Calculated properties

Crystal & Space group & Theory & Formation energy per atom [eV per atom] \\
\hline
C10H10Br2CdN2S2 & Fdd2, No. 43 & r2SCAN+rVV10 & -0.15 \\
Ba2GdO4 & I4/mmm, No. 139 & r2SCAN & -2.89 \\